[r²SCAN] Mn8Co6Si4Bi5 [Cmmm, #65]: shear modulus = 35 GPa, Young's modulus = 90 GPa
[r²SCAN+U] Cr2Mg3O8 [Cmce, #64]: density = 3.58 g/cm³, energy above competing phases = 85 meV/atom